First-principles data

monoclinic HfO2 (P21/c), Ca on Hf's site next to interstitial Li, charge -1, atom: Ca with 7 O at 2.22 to 2.41 Å and 1 Li at 2.33 Å, part of the defect | r2SCAN ΔSCF (remark: such values missed their lab check, which had only other elements) | ΔE_B(Ca 2p) relative to Ca_Hf (q = -2): 0.23 eV | Ca 2p BE shift due to initial-state effects, relative to the Ca-on-Hf defect at q = -2: 0.36 eV | Ca 2p XPS shift due to final-state effects (referenced to calcium substituting for hafnium in the -2 charge state): -0.13 eV